Simulation summary

r2SCAN gives ReSTe (F-43m, cubic) a theoretical widest gap near the Fermi level of 0.246 eV and a theoretical gap between filled and empty levels of 0.246 eV.
LDA gives a neutral Al-on-Y antisite (13-fold site) in Y9Al3N2 (P-3m1) (28-atom cell, from the pure elements) (remark: doubtful: it includes the strain energy of another functional's geometry) a formation energy of 0.76 eV.
HISS gives the L12 MnPd3 (111) surface (Pm-3m, cubic) (8.9 Å slab) (remark: doubtful) a density of states within about 0.2 eV of the Fermi level of 0.340 states/eV per atom and a spin polarisation near the Fermi level of -32.41 %.
r2SCAN gives a (110)-oriented slab of VWFe2 (t ≈ 8 Å, outermost Fe atoms replaced with Ni) a density of states within about 0.2 eV of the Fermi level of 0.713 states/eV per atom.